Calculated properties

crystal	symmetry	case	functional	remark	result
a-Ga2O3	-	Ga atom (bonded to 4 O at 1.82 to 1.86 Å), defect-free, melt-quenched sample 5	HSE06 on r²SCAN geometries	such values missed their lab check; a learned potential made the glass	⁷¹Ga NMR quadrupolar coupling parameter C_Q 11.8 MHz
CoCp2 adsorbed on a free monolayer of WSe2	-	associative (non-dissociative) adsorption at 0.66 nm⁻²	RPBE-D3//r²SCAN+rVV10	not checked against measurements; the gap nearly closes, so it's sensitive to the cell and method	Ead (negative values indicate attraction to the surface) -0.60 eV
bare wurtzite ZnO(10-10)	-	ordered monolayer of the thiol C11H24OS (R-SH → RS* + H*, R = 11-hydroxyundecyl, H* on a surface anion), 4.47 molecules per nm², 3 per cell	rev-vdW-DF2	not checked against measurements	reaction energy per molecule relative to the uncoated surface and gas-phase molecules (negative = favorable) -2.71 eV; reaction energy per unit area relative to the uncoated surface and gas-phase molecules (negative = favorable) -12.1 eV/nm²
wurtzite GaN	P63mc	Mg on Ga's site next to a vacancy of N, net spin 1 μB at charge +1 and 0 μB at charge 0	HSE	one charge is never the lowest (negative U); such energies were too low in their lab check	vertical emission energy for radiative capture of an electron by the defect in charge state +1 1.46 eV; vertical absorption energy for exciting a valence band electron to the defect at charge +1 1.75 eV
ZnGaInO4	P2/m	O-Ga pair (O_i–Ga_Zn), cation-ordered structure, total magnetic moment 1 μB for q = 0 and 0 μB for q = -1	r²SCAN	one charge is never the lowest (negative U); such barriers missed their lab check, and real ones can be far lower	classical thermal barrier for electron capture from the 1D configuration-coordinate model, starting charge state 0 0.03 eV; Marcus barrier height for electron trapping at the defect with charge 0 0.01 eV; non-radiative hole-capture barrier by Marcus theory, starting from charge state -1 0.01 eV
Sc/Mo co-substituted Pca2₁ Hf0.5Zr0.5O2 (Sc on 12.5% of cation sites, Mo on 6.25% of cation sites)	-	zero external stress, single Hf13Zr13Sc4Mo2O64 SQS cell, concerted ferroelectric switching via tetragonal geometry	GGA-PBEsol	the same calculation in r2SCAN+rVV10 missed its lab check; real films switch at far lower fields	ideal coercive field from the steepest point of the switching energy profile, forward 10.8 MV/cm; intrinsic coercive field for backward switching, from the steepest slope of the energy path 8.6 MV/cm
shorted parallel-plate capacitor made of (0001)-oriented WZ Ga0.67Sc0.33N and (111)-oriented, nitrogen-terminated VN electrodes	-	single-domain film of 8 cation layers, zigzag-chain ordering of the minority cation, abrupt interfaces, rocksalt VN coherently strained to the film	PBEsol with a finer k-mesh on r²SCAN+rVV10 geometries	the same calculation in HSE06 missed its lab check; an electrode reconstructed	electron Schottky barrier height with polarization pointing away from the interface 2.27 eV; electron Schottky barrier height with polarization pointing toward the interface 1.93 eV; p-type SBH (polarization away from the interface) 0.74 eV; hole barrier Φh at the interface with positive bound polarization charge 1.08 eV
P-4m2 Si3Ge with 7.5×10²⁰ Cd atoms/cm³ occupying 2.08% of the Si positions	-	ordered alloy, periodic neutral dopants, site beside 2 Si and 2 Ge, undoped r2SCAN lattice, site symmetry mm2, no SOC	HSE06 on r²SCAN geometries	not checked against measurements	theoretical host Eg without dopants 0.908 eV
transition state for conversion of Al(C2H5)Cl2 and HCl into AlCl3 and C2H6 by homogeneous vapor-phase protonolysis	-	singlet reaction channel	ωB97X-D3(BJ)	-	r_Al–C (breaking bond) 2.02 Å; Mayer bond order of the breaking Al–C bond 0.84; r_H–Cl (breaking bond) 1.43 Å; Mayer bond order of the breaking H–Cl bond 0.62; interatomic distance R(Al-Cl) of the incipient bond 2.38 Å; Mayer bond order (MBO) of the Al–Cl bond being formed 0.56
amorphous In-Ga-Zn-O (In:Ga:Zn = 1:3:2)	-	Zn atom (bonded to 4 O; to 5 O without the defect; 2.35 Å from the defect) at an O vacancy (charge +2; the missing O was bonded to 3 Ga and 1 Zn; nearest metals Ga at 2.1 Å, Ga at 2.3 Å, Ga at 2.3 Å, Zn at 2.4 Å and Ga at 3.0 Å)	r²SCAN	not checked against measurements; a learned potential made the glass; without the cell's charged background, about 0.2 eV higher per unit of positive charge; with the core hole its sign may differ	initial-state zinc 1s core-electron binding energy minus its mean value in the film without defects 0.25 eV; ΔEB(Zn 1s, initial state) with respect to the same site in the defect-free cell 0.30 eV
W	Pm-3n	vacancy-mediated migration of Ge, substitutional on the W site, paired with V_W	RPBE on r²SCAN geometries	the same calculation in r2SCAN missed its lab check on differences between solutes	Ea for diffusion, equilibrium cv 5.74 eV; extrinsic diffusion activation energy (fixed vacancy concentration) 2.28 eV
intermediate in the aqueous cleavage of the Ge-O bond of Ge(GeH3)(OH)2-OGeH3 (a cluster model of germanium's native oxide) by HF2⁻	-	3 further explicit waters, etchant at 1 mol/L, associative path; at this point: adduct	B3LYP-D4/C-PCM	-	interatomic distance r(Ge-O) for the bond to the departing group 1.959 Å; Ge–F distance to the incoming group 1.944 Å; angle θ between the newly formed bond and the bond to the leaving group (LG) 173 °
wurtzite Zn0.67Mg0.33O with Sc on 12.5% of the cation sites and compensating vacancies on 6.25% of the cation sites	-	stress-free, one quasi-random Zn23Mg16Sc6O48 cell, single domain	r²SCAN+rVV10	not checked against measurements	e31 -0.45 C m⁻²; e15 -0.31 C m⁻²; effective e31 of a clamped film -4.34 C m⁻²
non-crystalline In-Ga oxide of metal composition In:Ga = 3:1	-	O atom (bonded to 4 In; 3.55 Å from the defect) (the higher in shift of 2 such) at interstitial H (charge +1; as a hydroxyl; nearest metals In at 2.4 Å, In at 2.4 Å, In at 2.8 Å, In at 2.9 Å and In at 2.9 Å)	r²SCAN	not checked against measurements; a learned potential made the glass; without the cell's charged background, about 0.2 eV higher per unit of positive charge; with the core hole its sign may differ	initial-state oxygen 1s core-electron binding energy minus its mean value in the film without defects 0.71 eV; ΔEB(O 1s, initial state) with respect to the same site in the defect-free cell 0.21 eV
WSi2	I4/mmm	Ge in an interstitial position	optB86b-vdW on r²SCAN geometries	not checked against measurements; may not be converged with the cell's size; it pushes an atom of Si off its site	E_sol(Ge) vs. bulk Ge 6.58 eV
AlV2C	P63/mmc	bound O–vacancy pair, with the vacancy on the Al site,	r²SCAN	not checked against measurements	base-10 logarithm of the number of vacancies per host atom needed to bind half of the oxygen atoms at 100 °C -6.5; base-10 logarithm of the number of vacancies per host atom needed to bind half of the oxygen atoms at 400 °C -4.2; base-10 logarithm of the number of vacancies per host atom needed to bind half of the oxygen atoms at 800 °C -3.1